* monoclinic HfO₂ (P2₁/c), substitutional Os on the Hf site (Os_Hf), charge +3, spin 1/2, about C1 symmetry, nucleus: Os with 7 O at 1.83 to 2.16 Å, part of the defect and with the most spin: HSE06 site spin magnetisation (Voronoi-cell integration) 0.667 electrons, l = 0 projected spin population in the atom's PAW sphere 0.037 electrons, p-orbital spin population in the atom's PAW sphere 0.007 electrons, Nd↑ − Nd↓ in the atom's PAW sphere 0.671 electrons, f-orbital spin population in the atom's PAW sphere -0.010 electrons
* Si₂Cl₆ adsorbed on Si-terminated CoSi₂(111) precovered with 3.4 (Cp) per nm², 1.49 nm² cell: RPBE//rev-vdW-DF2 (remark: the same calculation in rev-vdW-DF2 missed its lab check on clean surfaces; the search may have missed a lower arrangement of the layer) adsorption energy (negative values indicate binding) 0.58 eV
* aqueous conversion of [CoBr2(H2O)4] (octahedral, quartet) to [CoBr2(H2O)3] (trigonal bipyramidal, quartet), balanced by liquid water: PBE0-D3(BJ)/SMD//B3LYP-D4 with no outer waters (remark: not checked against measurements) Gibbs energy change under standard-state conditions at 25 °C -6.0 kJ/mol
* hydroxylated bixbyite Y₂O₃(111), with 3.1 bridging OH per nm², reaction OH* + N2H4 → NHNH2* + H2O (surface group's replacement), 1.94 nm² cell: rev-vdW-DF2//r2SCAN+rVV10 (remark: not checked against measurements; a higher saddle may lie on the way; the saddle covers only part of the step; the saddle may be that of another motion) reaction barrier with respect to the adsorbed initial state 0.87 eV, transition-state energy relative to the separated reactants -0.32 eV, reverse reaction barrier, measured from an intermediate 0.40 eV, effective barrier with desorption included (largest climb from any state to a later one along the reaction path) 1.53 eV
* clean Mo(110) surface, surface Mo atom (bonded to 10 Mo, and to N of the adsorbate; 0.1 Å above the adsorbate-free surface's top heavy atom) beside intact adsorbed MeNH2, coverage 0.89 per nm²: r2SCAN ΔSCF on r2SCAN+rVV10 geometries (remark: its lab check passed, but had no case like this) BE(Mo 3d5/2) relative to the Fermi edge with single-line experimental calibration 227.85 eV, Mo 3d5/2 relative binding energy (substrate line set to zero) -0.04 eV, Mo 3d5/2 initial-state shift vs. the substrate line 0.10 eV, final-state (screening) contribution to the Mo 3d5/2 binding energy shift from the substrate line -0.14 eV
* amorphous In-Ga-O with In:Ga = 2:1, O atom (bonded to 1 In and 2 Ga; 3.05 Å from the defect) at interstitial H (charge -1; as a hydroxyl; nearest metals Ga at 2.5 Å, In at 2.7 Å, In at 2.8 Å, In at 3.0 Å and In at 3.1 Å): r2SCAN (remark: such values missed their lab check; a learned potential made the glass; it may ionize in a larger cell; metals trap two of the electrons, and in HSE06 such forms are almost never as stable as charge +1; includes a lasting rearrangement of the glass) electric quadrupole coupling constant C_Q of the O-17 nucleus 5.84 MHz, quadrupole asymmetry parameter η 0.48
* non-crystalline GeS₂, reaction Ge-S + NH3 → Ge-NH2 + H-S of one molecule with one Ge-S bond, at one 2.23 Å bond picked as typical, with the attacked Ge bonded to 4 S, and the leaving S to 2 Ge at an angle of 109° to the bond: r2SCAN on r2SCAN+rVV10 geometries (remark: not checked against measurements; a learned potential made the glass) energy of the molecular precursor state relative to the gas-phase molecule plus the empty glass 0.32 eV
* hydroxyl-covered wurtzite-type ZnO(0001) bearing 5.6 bridge-bonded OH groups per square nanometer, surface Zn atom (bonded to 3 O, and to Zn of the adsorbate; 1.4 Å below the adsorbate-free surface's top heavy atom) beside intact adsorbed ZnEt2, coverage 0.92 per nm²: r2SCAN+rVV10 (remark: the slab has an unscreened polarization field; at best metastable, as a reacted form is lower; a bond of the surface opens) minimum Zn–O bond length 1.92 Å, maximum Zn–O bond length 1.98 Å, surface–adsorbate Zn–Zn bond distance 2.63 Å
* amorphous indium gallium zinc oxide with an atomic ratio of In:Ga:Zn = 2:1:3, O atom (neighbours Ga at 1.85 Å (which has 4 O), Ga at 1.86 Å (5 O), Zn at 1.91 Å (4 O)), defect-free, quenched sample 1, 1 eV broadening, energy scale calibrated to ZnO's measured peak: LAK with a full core hole on r2SCAN geometries (remark: such values missed their lab check; a learned potential made the glass) O K-edge XANES onset energy at σ = 0.25 Mb 532.70 eV, O K-edge XAS intensity-weighted average energy (IWAE, 528–548 eV) 539.01 eV, O K-edge XAS peak position (1st of 4 peaks) 534.7 eV, energy of the 2nd of 4 maxima in the oxygen K-edge X-ray absorption spectrum 538.1 eV, hν at O K-edge XAS peak 3 of 4 540.2 eV, O K-edge XAS peak position (4th of 4 peaks) 543.6 eV
* amorphous In-Ga-Zn oxide (In:Ga:Zn = 2:3:1), Ga atom (bonded to 5 O; 3.44 Å from the defect) at interstitial H (charge +1; as a hydroxyl; nearest metals Zn at 2.5 Å, In at 2.7 Å, Zn at 2.7 Å, In at 2.8 Å and Ga at 3.1 Å): r2SCAN (remark: such values missed their lab check; a learned potential made the glass; includes a lasting rearrangement of the glass; the sign means little, as η is near 1) ⁷¹Ga QCC (C_Q) -17.1 MHz, quadrupole asymmetry parameter η 0.94
* reaction Ir(C2H4)2(acac)* → Ir(C2H4)2* + acac* on Ir(111) precovered with 5.6 CO per nm², 1.61 nm² cell, acac: acetylacetonate: harmonic transition-state theory on RPBE//rev-vdW-DF2 (remark: DFT didn't follow the whole path; may be too fast, as any rise to the separated fragments isn't counted; the reactant is unbound in this method, so this means little) log10 k_fwd (s⁻¹) at 200 °C 6.8, log10 k_fwd (s⁻¹) at 300 °C 7.9, log10 k_fwd (s⁻¹) at 400 °C 8.7
* zinc-blende SiC, complex formed by substitutional B on the C site and interstitial H (B_C–Hᵢ), 3C polytype, charge +1, spin 1/2, about C2v symmetry, nucleus: C with 4 Si at 1.88 to 1.89 Å, 6.16 Å from the atom with the most spin, mean of 2 alike: PBEsol on HSE06 geometries (remark: probably depends on the cell's size) isotropic HFCC for ¹³C 1.66 MHz, axial component b of the carbon-13 hyperfine tensor (A∥ = a + 2b) 2.26 MHz, site spin magnetisation (Voronoi-cell integration) 0.021 electrons
* amorphous In-Ga-O with In:Ga = 3:1, In atom (bonded to 6 O at 2.07 to 2.49 Å), defect-free, quenched sample 8: HSE06 on r2SCAN geometries (remark: such values missed their lab check, which had only other elements; a learned potential made the glass; the sign means little, as η is near 1) quadrupole coupling constant C_Q of ¹¹⁵In -239 MHz
* hexagonal La2O3 (P-3m1), interstitial Pd: r2SCAN Pd–O nearest-neighbour bond length for charge -2 2.63 Å
* bare Ru(0001), band of the C-H stretch of CH3 bonded to N (the 7th highest in wavenumber of 7 such; one mode per cell) at the reacting site after the step Ta(NMe2)5 → Ta(NMe2)4* + NMe2*, 1.0 nm² cell: r2SCAN+rVV10 (remark: not checked against measurements; the product may have lower forms) out-of-plane IR intensity per cell 0.3 km/mol
* interstitial O near the interface of amorphous ZrO2 on amorphous Al2O3, 5.1 Å into the amorphous Al2O3 from interface 2, bonded to 2 O at charge +2, bonded to 3 Al at charge -2, Fermi level at the VBM of amorphous ZrO2, against O2 molecules: HISS (remark: one site in one model; the defect moves or rebonds away from this site; not checked against measurements) formation energy (q = 0) 1.06 eV, formation energy (q = -1) 3.84 eV
* corundum (Al₂O₃), diffusion of interstitial vanadium, path: the lowest for long-range travel along one line, charge +2: HSE06 (remark: the supercell may bias an open shell's anisotropy; not checked against measurements) biaxial strain sensitivity of the activation energy for migration, (001) plane, tension positive -115 meV/%, lower limit over orientations of the slope of hopping barrier versus tensile strain, uniaxial loading along [100] -62 meV/%, (∂Em/∂ε)_max over orientations, uniaxial stress along [100], tension positive -17 meV/%
* WSi₂ (I4/mmm), diffusion of interstitial P, on the way P takes a site of Si and pushes that atom out, in the fastest direction, along [001]: RPBE + harmonic transition-state theory on rescaled r2SCAN geometries and vibrations (remark: not checked against measurements; most of the impurity would be trapped at vacancies, so a measured diffusivity would be lower; reaching this path from the most stable site may cost more) log₁₀ D (D in m²/s) at 100 °C -19.1, log₁₀ D (D in m²/s) at 400 °C -13.3, log₁₀ D (D in m²/s) at 800 °C -10.5, effective activation energy of diffusivity, −kB d(ln D)/d(1/T), at 400 °C 0.97 eV, log10 of the diffusion pre-exponential factor D0 (m²/s) at 400 °C -6.0
* ordered Ga₀.₂₅Al₀.₇₅P (P4̄3m), substitutional Ta on the Ga site (Ta_Ga), an ordered alloy: DD-RSH-CAM luminescence band width at 300 K for capture of a hole by the defect with charge 0 0.23 eV
* amorphous In-Zn oxide (In:Zn = 1:2), O atom (bonded to 1 In and 3 Zn; 2.46 Å from the defect) at an O vacancy (charge +2; the missing O was bonded to 4 Zn; nearest metals Zn at 2.0 Å, Zn at 2.4 Å, Zn at 2.8 Å, Zn at 2.8 Å and Zn at 3.1 Å): HSE06 on r2SCAN geometries (remark: such values missed their lab check; a learned potential made the glass; includes a lasting rearrangement of the glass; the sign means little, as η is near 1) electric quadrupole coupling constant C_Q of the O-17 nucleus 4.57 MHz
* ordered In₀.₅Al₀.₅P (P4̄m2), substitutional Rh on the Al site (Rh_Al): HSE06 Rh–P nearest-neighbour bond length for charge -1 2.31 Å, Δr(Rh) from the lattice site, q = -1 0.26 Å, Rh–P nearest-neighbour bond length for charge -2 2.34 Å, Δr(Rh) from the lattice site, q = -2 0.22 Å
* unsupported (101) nanosheet comprising 6 cationic layers of t-Hf₀.₅Zr₀.₅O₂ (P42/nmc), indexed on a 3.6 × 3.6 × 5.2 Å cell, Hf and Zr in alternate planes, bare, doped with 1 N for O and 1 F for O per 45 Å² cell, dopants in the outermost cation layer: one-shot HSE06 on r2SCAN+rVV10 orbitals and geometries (remark: not checked against measurements; the doped film is only metastable) solution energy of N taking up HF and NH₃ and giving off H₂O 0.891 eV per N
* amorphous indium gallium zinc oxide with an atomic ratio of In:Ga:Zn = 1:3:2, O vacancy holding one H (charge 0; as H on metal; the missing O was bonded to 1 In and 2 Ga; nearest metals Ga at 1.8 Å, Ga at 2.0 Å, In at 2.4 Å, Zn at 3.3 Å and In at 3.6 Å): HSE06 (remark: not checked against measurements; a learned potential made the glass) energy of charge state q minus the mean energy of states q−1 and q+1 (q is never stable when positive) 0.36 eV
* zinc-blende GeSi (F-43m), W on Ge's site, ordered model, charge -2, no free-carrier scattering: PBEsol (partly with r2SCAN force constants) + T-matrix and Boltzmann transport (remark: the same calculation in r2SCAN missed its lab check on dopants that give free carriers; from a small supercell, whose images affect the defect strongly; the real, disordered material conducts heat much less well) lattice heat conductivity for 1 × 10¹⁷ defects per cubic centimetre at 300 K 108 W m-1 K-1, lattice thermal conductivity (LTC) with 1 × 10^18 defects/cm^3 at T = 300 K 102 W m-1 K-1, κ_lat(300 K) at a defect concentration of 1×10¹⁹ cm⁻³ 76.4 W m-1 K-1, phonon thermal conductivity at 300 K and a defect density of 1 × 10²⁰ cm⁻³ 38.0 W m-1 K-1, 300 K lattice thermal conductivity at a defect density of 1E21 cm-3 13.4 W m-1 K-1